CaGa2PbPd in I4mm by LDA → density of states within about 0.2 eV of the Fermi level 0.343 states/eV per atom
CGe4Si in P3m1, P = 1.5 GPa by r2SCAN → density of states within about 0.2 eV of the Fermi level 0.071 states/eV per atom
B2CuHf2 in Cmmm by HSE12s → density of states within about 0.2 eV of the Fermi level 0.314 states/eV per atom
Eu2Ge6PdPt in Amm2 by r2SCAN → density of states within about 0.2 eV of the Fermi level 0.500 states/eV per atom, spin polarisation near the Fermi level 32.35 %, shear modulus (Hill average) 34.24 GPa, Young's modulus (Hill average) 91.13 GPa, largest spin moment on one atom 6.845 μB, Poisson's ratio (Hill average) 0.331